r2SCAN molecular dynamics gives the recoil ejection of HF from the surface of hydroxylated α-cristobalite SiO₂(101) (4.9 OH/nm², as single silanols) with 3.7 HF/nm² added (kick along the outward normal to the group HF as a whole, which has no covalent bonds to the surface and whose F lies 0.45 Å below the highest atom, 1.63 nm² cell at 0 K, one trajectory after a recoil of 1.359 eV, the departing fragment being the kicked atoms with any ligands that hung on them, less any that have broken away) (remark: may be off, as the trajectory didn't conserve energy well) a greatest force pulling the departing fragment back of 0.52 eV/Å and a rise of the departing fragment at the greatest force of 2.57 Å.